Crystal; Functional; Remark; Static dielectric constant
amorphous As31Ge12Sb9Se48; DFT-r2SCAN; a learned potential made the glass; 12.113
amorphous Ti₀.₇₉Ta₀.₂₁O₂.₁₀₅; DFT-r2SCAN; a learned potential made the glass; 29.989
amorphous As₅Se₉₅; DFT-r2SCAN; a learned potential made the glass; 7.951
amorphous Si60Na26Ti14 oxide; DFT-r2SCAN; a learned potential made the glass; 6.405
amorphous Ga78Sn22 oxide; DFT-r2SCAN; a learned potential made the glass; 12.470
amorphous SiO₂-B₂O₃-La₂O₃ (14.6 mol% B₂O₃ and 12.7 mol% La₂O₃, balance SiO₂); DFT-r2SCAN; a learned potential made the glass; 7.156
amorphous HfO₂-SiO₂-Al₂O₃ (32 mol% SiO₂ and 3.1 mol% Al₂O₃, balance HfO₂); DFT-r2SCAN; a learned potential made the glass; 11.468
amorphous B₀.₅₁Si₀.₄₉OxNy (N/(N+O) = 0.22); DFT-r2SCAN; a learned potential made the glass; 4.177
amorphous Si52C48 at 2.292 g/cm³; DFT-r2SCAN; a learned potential made the glass; 12.517
amorphous Al₂O₃-SiO₂-Y₂O₃ (37.4 mol% SiO₂ and 13 mol% Y₂O₃, balance Al₂O₃); DFT-r2SCAN; a learned potential made the glass; 7.984
amorphous In₂O₃-SiO₂-SnO₂-Ga₂O₃ (24.3 mol% SnO₂, 23.6 mol% In₂O₃ and 11.5 mol% Ga₂O₃, balance SiO₂); DFT-r2SCAN; a learned potential made the glass; 10.463
amorphous N₁₇O₆Si₇₇ (2.220 g/cc); DFT-r2SCAN; a learned potential made the glass; 14.403